Simulation summary

PBEsol ΔSCF on r2SCAN+rVV10 geometries gives an F atom (bonded to Mo; F-Mo 1.81 Å; one of 2 alike) of intact adsorbed MoF6 on bare monoclinic-phase HfO₂ (001) substrate (adsorbed at a surface density of 0.95 × 10¹⁴ per cm²) (remark: its lab check passed, but had no case like this; the surface is metastable, as it has a lower form; partly dissociated, with a bond stretched by over 18%; at best metastable, as a reacted form is lower; a bond of the surface opens; less sure, as electrons probably drifted into a level that the hole pulls down) a core-level F 1s binding energy (from the vacuum level of the adsorbate-free surface, calibrated to one measured line) of 691.24 eV.

PBEsol ΔSCF on r2SCAN+rVV10 geometries gives an F atom (bonded to Mo; one of 4 alike) of intact adsorbed MoF6 on bare (111) surface of cubic bixbyite In₂O₃ (adsorbed at a surface density of 0.56 × 10¹⁴ per cm²) (remark: its lab check passed, but had no case like this; partly dissociated, with a bond stretched by over 18%; at best metastable, as a reacted form is lower; a bond of the surface opens) a core-level F 1s binding energy (from the vacuum level of the adsorbate-free surface, calibrated to one measured line) of 689.48 eV.